Computed values

[HSE06] C2CdN4Zn [R-3m], 1 + 1 superlattice: calculated electronic band gap = 3.51 eV
[HSE06] FSSc [P4/nmm]: calculated electronic band gap = 1.64 eV
[DD-RSH-CAM] SrMgPH [P-6m2] (remark: doubtful: the cell's symmetry or starting geometry may have kept it from a lower structure): calculated electronic band gap = 2.38 eV
[PBEsol] CInLu3 [Pm-3m]: calculated electronic band gap = 0.00 eV